DFT results

* Zr4Mo4Al3Ga (Amm2): SOGGA11 N(E) within ~0.4 eV of EF 0.577 states/eV per atom
* Sr8RuIr3 (Pm-3m): HSE06 N(E) within ~0.4 eV of EF 0.602 states/eV per atom, polycrystalline shear modulus in the Voigt-Reuss-Hill approximation 14.51 GPa, Young's modulus (Voigt–Reuss–Hill average) 38.60 GPa, largest normal-mode wavenumber at the simulation cell's Brillouin-zone center 153.2 1/cm, isotropic Poisson ratio (VRH) 0.330, polycrystalline longitudinal elastic wave velocity vl 3.082 km s⁻¹
* Sc4Zn3AgSn4 (Imm2): HSE06 N(E) within ~0.4 eV of EF 0.330 states/eV per atom
* Cu3In2FeS6 (C2): GGA-PBEsol (remark: not the ground state) N(E) within ~0.4 eV of EF 0.364 states/eV per atom, spin polarization near the Fermi level -10.45 %, largest on-site spin moment 3.111 Bohr magnetons
* TaNb5N6 (P-62m): GGA-PBEsol N(E) within ~0.4 eV of EF 0.211 states/eV per atom, polycrystalline shear modulus in the Voigt-Reuss-Hill approximation 216.2 GPa, Young's modulus (Voigt–Reuss–Hill average) 536.8 GPa, elastic modulus C11 632.1 GPa, elastic modulus C12 223.4 GPa, elastic modulus C13 182.7 GPa
* Nb3V3Ir2 (R32): LDA N(E) within ~0.4 eV of EF 0.849 states/eV per atom, mixing energy relative to Nb3Ir and V3Ir in the Pm-3n structure 40.84 meV atom⁻¹
* SrCd2AgZn (Fmm2): HSE06 N(E) within ~0.4 eV of EF 0.459 states/eV per atom, largest normal-mode wavenumber at the simulation cell's Brillouin-zone center 171.7 1/cm
* Nb2CN (Amm2): GGA-PBEsol N(E) within ~0.4 eV of EF 0.390 states/eV per atom
* TaNbW8Mo2 (P-1): r²SCAN N(E) within ~0.4 eV of EF 0.381 states/eV per atom, largest normal-mode wavenumber at the simulation cell's Brillouin-zone center 266.1 1/cm, mixing energy relative to NbW4Mo and TaW4Mo in the C2/m structure 0.039 meV atom⁻¹
* Ru3RhSn8 (P422): r²SCAN N(E) within ~0.4 eV of EF 0.527 states/eV per atom, largest normal-mode wavenumber at the simulation cell's Brillouin-zone center 230.7 1/cm, mixing energy relative to RuSn2 and RhSn2 in the I4/mcm structure -3.408 meV atom⁻¹
* MgHf2 (C2/m): r²SCAN N(E) within ~0.4 eV of EF 0.583 states/eV per atom, largest normal-mode wavenumber at the simulation cell's Brillouin-zone center 246.6 1/cm
* Ti2CN (P3m1): GGA-PBEsol N(E) within ~0.4 eV of EF 0.302 states/eV per atom
* ZrMoSe4 (Pmmn), in the ZrMoS4 lattice: r²SCAN+rVV10 N(E) within ~0.4 eV of EF 0.506 states/eV per atom
* HfZr3STe7 (P3m1): LDA N(E) within ~0.4 eV of EF 0.359 states/eV per atom
* Ru2Rh4In5Ga (I4mm): HSE06 N(E) within ~0.4 eV of EF 0.223 states/eV per atom
* TiMo3S4Te4 (P3m1), under uniaxial strain of +1% in the [11-20] direction, other dimensions fixed: r²SCAN N(E) within ~0.4 eV of EF 0.319 states/eV per atom
* AgAuCu2Sn8 (I4/mmm): HSE06 N(E) within ~0.4 eV of EF 0.386 states/eV per atom
* Ag2NiSnS4 (Fmm2): LDA N(E) within ~0.4 eV of EF 0.634 states/eV per atom, largest on-site spin moment 0.000 Bohr magnetons
* Cd3Mn3Se4Te2 (P3m1), in the Mg3Mn3Se4Te2 lattice: GGA-PBEsol N(E) within ~0.4 eV of EF 0.323 states/eV per atom, spin polarization near the Fermi level -67.08 %, largest on-site spin moment 4.306 Bohr magnetons
* Ga4Al2N5Sb (P3m1): HLE17 N(E) within ~0.4 eV of EF 0.097 states/eV per atom
* Nb2Ru3 (I4/mmm): GGA-PBEsol N(E) within ~0.4 eV of EF 0.759 states/eV per atom, largest normal-mode wavenumber at the simulation cell's Brillouin-zone center 252.3 1/cm
* Ti2MoRu9 (P-3m1): GGA-PBEsol N(E) within ~0.4 eV of EF 1.143 states/eV per atom, polycrystalline shear modulus in the Voigt-Reuss-Hill approximation 134.0 GPa, Young's modulus (Voigt–Reuss–Hill average) 348.4 GPa, elastic modulus C11 500.1 GPa, elastic modulus C12 205.3 GPa, elastic modulus C13 169.5 GPa
* TaTi3Si8 (C222): GGA-PBEsol N(E) within ~0.4 eV of EF 0.283 states/eV per atom, largest normal-mode wavenumber at the simulation cell's Brillouin-zone center 439.1 1/cm, mixing energy relative to TiSi2 and TaSi2 in the Fddd structure -16.93 meV atom⁻¹
* Ru (Fm-3m): mBEEF N(E) within ~0.4 eV of EF 1.037 states/eV per atom
* NiCoS2 (P-4m2), +1% uniaxial strain along [100]: mBEEF N(E) within ~0.4 eV of EF 0.673 states/eV per atom, spin polarization near the Fermi level 7.72 %, largest on-site spin moment 1.961 Bohr magnetons
* MgMnO2 (P4/mmm): GGA-PBEsol (remark: not the ground state) N(E) within ~0.4 eV of EF 0.257 states/eV per atom, spin polarization near the Fermi level 9.61 %, largest normal-mode wavenumber at the simulation cell's Brillouin-zone center 483.4 1/cm, largest on-site spin moment 4.127 Bohr magnetons, polycrystalline shear modulus in the Voigt-Reuss-Hill approximation 73.44 GPa, Young's modulus (Voigt–Reuss–Hill average) 185.5 GPa
* GeSi9C2 (Pmm2), uniaxial [100] strain of +2.4%: revTPSS N(E) within ~0.4 eV of EF 0.058 states/eV per atom
* In3SbSeS (Cmcm): TM N(E) within ~0.4 eV of EF 0.322 states/eV per atom
* Sn2Mo2SSe7 (P3m1): GGA-PBEsol N(E) within ~0.4 eV of EF 0.287 states/eV per atom
* MgMnPt2 (Pmmm), uniaxial [110] strain of +0.75%: GGA-PBEsol N(E) within ~0.4 eV of EF 0.390 states/eV per atom, largest normal-mode wavenumber at the simulation cell's Brillouin-zone center 310.3 1/cm, largest on-site spin moment 3.868 Bohr magnetons, ΔE vs. the undeformed cell 0.434 meV atom⁻¹, σ (uniaxial, tension positive) 1.084 GPa
* NbB2 (P6_3/mmc): GGA-PBEsol N(E) within ~0.4 eV of EF 0.130 states/eV per atom
* BaSrAu2Sn (C2): GGA-PBEsol N(E) within ~0.4 eV of EF 0.397 states/eV per atom, largest normal-mode wavenumber at the simulation cell's Brillouin-zone center 126.0 1/cm, mixing energy relative to Ba2Au2Sn and Sr2Au2Sn in the Immm structure 8.219 meV atom⁻¹